DFT results

MgCd2Sn2Se5 (R3m, No. 160) / DFT (r2SCAN) (remark: doubtful: it includes the strain energy of another functional's geometry) / enthalpy of formation: -0.7 eV atom⁻¹
PdSeI2 (P-1, No. 2) / PET-MAD-S 1.6 (machine-learned potential) / volume per atom: 32 Å^3/atom